{"formula": "SiO₂(101) (α-cristobalite, 4.9 single silanols/nm²)", "case": "band of the antisymmetric deformation of SiH3 bonded to O (2 modes per cell) at the reacting site after the step Hf-O-H* + SiH3(NiPr2) → Hf-O-SiH3* + HNiPr2 (earlier: HfCl4 binds at O-H and loses Cl as HCl, then H2O replaces the grafted group's Cl with OH, releasing HCl (three times)), 1.6 nm² per periodic cell", "xc": "PBEsol", "remark": "such values missed their lab check in r2SCAN+rVV10; the product may have lower forms", "harmonic wavenumber (intensity-weighted mean) [cm-1]": 908}
{"formula": "β-trisilicon tetranitride", "sg": "P6₃/m", "case": "magnesium–titanium defect pair (Mg_Si–Ti_Si), charge -2, C1 symmetry, local vibrational mode: the highest of 4, mostly of atoms other than the defect's Mg", "xc": "PBEsol at r2SCAN's lattice", "harmonic wavenumber [cm-1]": 1188}
{"formula": "otherwise uncovered (001) face of silicon in its 2×1 reconstruction", "case": "band of the Si-Cl stretch of Cl bonded to Si (mixed with the motion of the slab's own bonds; one mode per cell) at the reacting site before the step Cl* + H* → HCl(g) (at the two atoms of one dimer (Si-Cl and Ge-H)), 2.4 nm² per periodic cell", "xc": "PBEsol", "harmonic wavenumber [cm-1]": 504}
{"formula": "baddeleyite-type hafnium dioxide", "case": "scandium–silicon defect pair (Sc_Hf–Si_Hf), charge -1, C1 symmetry, local vibrational mode: the highest of 2, mainly a stretch of O-Si", "xc": "RPBE at r2SCAN's lattice", "remark": "its lab check passed, but had no case like this", "harmonic wavenumber [cm-1]": 948}
{"formula": "hydroxylated α-Al₂O₃(0001) surface with 15.3 bridging OH groups per nm²", "case": "band of the bend of OH bonded to two Al (one mode per cell) at the reacting site after the step O-MoF5* + H2O → O-MoF4(OH)* + HF (earlier: MoF6 binds at O-H and loses F as HF), 1.4 nm² per periodic cell", "xc": "r2SCAN+rVV10", "remark": "such values missed their lab check in r2SCAN+rVV10; the product may have lower forms; less sure, as it couples to atoms that were held", "harmonic wavenumber [cm-1]": 943, "harmonic wavenumber with D in place of H [cm-1]": 732}
{"formula": "gaseous SF2Br", "case": "name: bromodifluorosulfur", "xc": "ωB97X-D3(BJ)", "harmonic wavenumber (mode 1 of 6 in ascending order) [cm-1]": 171, "harmonic wavenumber (mode 2 of 6 in ascending order) [cm-1]": 264, "harmonic wavenumber (mode 3 of 6 in ascending order) [cm-1]": 279, "harmonic wavenumber (mode 4 of 6 in ascending order) [cm-1]": 456, "harmonic wavenumber (mode 5 of 6 in ascending order) [cm-1]": 598, "harmonic wavenumber (mode 6 of 6 in ascending order) [cm-1]": 676}
{"formula": "otherwise H-covered 4H-SiC(11-20)", "case": "band of the Si-H stretch of SiH3 bonded to C (the higher in wavenumber of 2 such; one mode per cell) at the reacting site after the step SiH4(g) → SiH3* + H* (at two bonded surface atoms (bare Si and bare C)), 1.1 nm² cell", "xc": "PBEsol", "remark": "the product may have lower forms", "harmonic wavenumber [cm-1]": 2184}
{"formula": "pristine Ru(0001)", "case": "band of the B-Cl stretch of Cl bonded to B and Ru (mixed with the Ru-B stretch of B bonded to two Cl and three Ru; one mode per cell) at the reacting site after the step BCl3 → BCl2* + Cl*, 1.0 nm² per periodic cell", "xc": "rev-vdW-DF2", "remark": "such values missed their lab check in r2SCAN+rVV10; the product may have lower forms", "harmonic wavenumber [cm-1]": 585}